Simulation summary

Task: estimate the transition-state theory on ωB97M-V//r2SCAN+rVV10 result for the reaction MoOCl4 → MoOCl3* + Cl* on clean a-HfO2 surface (1.19 nm² supercell, gas pressure 10 Pa) (remark: r2SCAN+rVV10 missed its lab check on sticking probabilities; an upper limit; no saddle was found; one patch of a glass that a learned potential made; other bonds change too; the adsorbed molecule has a nearly broken bond).
Answer: log10(net TOF / s⁻¹) at 150 °C, without competing reactions 4.2, log10(net TOF / s⁻¹) at 250 °C, without competing reactions 4.2, log10(net TOF / s⁻¹) at 350 °C, without competing reactions 4.1 and log10(net TOF / s⁻¹) at 450 °C, without competing reactions 4.1

Task: estimate the ωB97M-V//ωB97X-D3(BJ) result for the gas-phase dissociation PMe2(SMe)⁻ → PMe2 + SMe⁻ (remark: not checked against measurements; the ion is at best metastable).
Answer: dissociation energy (T = 0 K) 0.55 eV

Task: estimate the HSE result for the zinc vacancy next to a hydrogen interstitial defect in wurtzite zinc(II) oxide [P63mc] (charge 0, spin 1/2, about C1 symmetry, nucleus: O with 4 Zn at 1.95 to 1.99 Å, 3.02 Å from the atom with the most spin).
Answer: oxygen-17 hyperfine interaction tensor eigenvalue closest to zero 2.20 MHz, ¹⁷O A-tensor eigenvalue of intermediate magnitude 2.25 MHz, ¹⁷O principal hyperfine coupling constant (largest in magnitude) -16.9 MHz and core contribution to the ¹⁷O Fermi contact term 5.35 MHz

Task: estimate the HSE06 on r2SCAN+rVV10 geometries result for AlN:Ca (layered hexagonal, planarity enforced, Ca = 18.8% of cations, compensating V_N = 6.25% of N sites) (fully relaxed Al39Ca9N45 supercell, one special quasi-random structure) (remark: not checked against measurements).
Answer: valence band edge relative to the wurtzite VBM, with levels aligned at the anions 0.75 eV and CBM relative to wurtzite CBM (aligned at the anions) 0.66 eV

Task: estimate the r2SCAN+rVV10 result for one H2 molecule in amorphous Ga2O3 (at one cell's lowest site, centred 2.44 Å from the nearest atom of the undisturbed glass, closest contact H to O 2.29 Å) (remark: not checked against measurements; a learned potential made the glass; for the intact gas, which may also react with the glass).
Answer: gas insertion energy E_ins (w.r.t. the free gas, negative for binding) 0.03 eV and zero-point correction to the dissolution energy 0.11 eV

Task: estimate the LAK + Boltzmann transport with a constant mean free path result for YNiAl [P-62m] (after r2SCAN structural relaxation) (remark: the same calculation in r2SCAN missed its lab check; a component's sign depends on the scattering that is assumed; so anisotropic that a polycrystal's value can lie far from the mean).
Answer: ordinary RH at 295 K (H ∥ a, low-field limit, negative if electron-like) 0.816 ×10⁻¹⁰ m³/C, ordinary Hall resistivity per unit field ρH/B at 295 K for weak B along c (negative for electron-like conduction) -0.508 ×10⁻¹⁰ m³/C and 295 K ordinary Hall coeff. (low field, avg. over directions, − for electrons, + for holes) 0.375 ×10⁻¹⁰ m³/C

Q: What does r2SCAN ΔSCF give for Mg on Al's site next to a vacancy of N in wurtzite AlN [P63mc] (charge +2, atom: Al with 4 N at 1.83 to 2.20 Å and 1 Al at 2.63 Å, 2.6 Å from the defect) (remark: such values missed their lab check, which had only other elements)?
A: The Al 2p XPS chemical shift relative to the defect-free host is 1.39 eV, the initial-state component of the aluminum 2p XPS chemical shift, referenced to the defect-free host is 1.39 eV and the ΔEB(Al 2p) due to final-state effects (vs. the pristine host) is 0.00 eV.

Task: estimate the r2SCAN with semicore states result for a Ga atom (bonded to 6 O at 1.92 to 2.14 Å) in amorphous InGaZnO4 (melt-quench model no. 5, without defects) (remark: such values missed their lab check; a learned potential made the glass).
Answer: C_Q(⁷¹Ga) -9.8 MHz